Simulation summary

Formula; System; Theory; Remark; log10(kf/s⁻¹) at 200 °C, per site at unit coverages; log10(kf/s⁻¹) at 300 °C, per site at unit coverages; log10(kf/s⁻¹) at 400 °C, per site at unit coverages; log10 of the reverse rate coefficient in s⁻¹ per surface site at 300 °C, for unit coverages of the reacting species
the reaction Ru(dmpd)2* + H* → Ru(dmpd)* + Hdmpd* on Ru(0001); Hdmpd: 2,4-dimethyl-1,3-pentadiene, dmpd: 2,4-dimethylpentadienyl; harmonic transition-state theory on RPBE//rev-vdW-DF2; "the saddle is only one stage's, and another may be higher; DFT didn't follow the whole path"; 0.6; 2.9; 4.4; -11.7